## As vacancy with added NH near the interface of Al2O3 on As-terminated In0.5Ga0.5As(001), 1.1 Å inside the In$_{0.5}$Ga$_{0.5}$As from interface 1, where its top As-terminated (001) surface meets Al$_{2}$O$_{3}$
DFT-HSE06 results
remark: one site in one model; one charge is only metastable; includes a wider rearrangement of the stack; this method missed its lab check
transition level above valence band of In0.5Ga0.5As (+1/0): 1.36 eV
transition level above valence band of In0.5Ga0.5As (+1/-1): 0.92 eV